DFT results

We ran r2SCAN+rVV10 on cubic BaZrO₃(100) with a fcc Cu(111) overlayer (remark: this method failed a lab check: work of separation) and found that its separation work is 1.05 J m-2.

When cubic ZnS(110) with an orthorhombic YAlO₃(001) overlayer is calculated with r2SCAN+rVV10, the separation work is 1.44 J m-2, the shortest distance across the interface is 1.97 Å and the interface dipole is -1.28 eV.